DFT results

At the PBEsol on r2SCAN geometries level, a single interstitial Au atom in a-Zr41Si11N48 (relaxed from the largest voids, site-averaged) (remark: the same calculation in r2SCAN missed its lab check; a learned potential made the glass; single hops understate the barrier to diffusion) shows a lowest single-hop migration barrier of 0.90 eV and a solution energy at the transition state of the lowest-barrier hop (bulk Au reference) of 1.21 eV.

At the PBEsol on r2SCAN geometries level, a single interstitial Ga atom in a-W39Si23N38 (relaxed from the largest voids, site-averaged) (remark: the same calculation in r2SCAN missed its lab check; a learned potential made the glass; the glass settled further at some sites; single hops understate the barrier to diffusion) shows a lowest single-hop migration barrier of 1.37 eV and a solution energy at the transition state of the lowest-barrier hop (bulk Ga reference) of 1.10 eV.

According to RPBE on r2SCAN geometries, a single interstitial La atom in a-Hf41Si11N48 (relaxed from the largest voids, site-averaged) (remark: the same calculation in r2SCAN missed its lab check; a learned potential made the glass; single hops understate the barrier to diffusion) has a lowest single-hop migration barrier of 1.84 eV and a solution energy at the transition state of the lowest-barrier hop (bulk La reference) of 1.78 eV.

At the RPBE on r2SCAN geometries level, an extra Zn atom in amorphous Ni55W45 (relaxed from the largest voids, mean over sites) (remark: the same calculation in r2SCAN missed its lab check; a learned potential made the glass; other atoms move most in some hops; single hops understate the barrier to diffusion) shows a lowest single-hop migration barrier of 1.88 eV.